| compound | symmetry | method | polycrystalline shear wave velocity [km/s] | Debye temperature (elastic) [K] |
|---|---|---|---|---|
| monoclinic As2Mo2P | Cm, #8 | PET-OMat-S (machine-learned potential) | 3.085 | 395.6 |
| tetragonal CoHfRuSc | P4mm, #99 | DFT (r2SCAN) | 2.870 | 375.9 |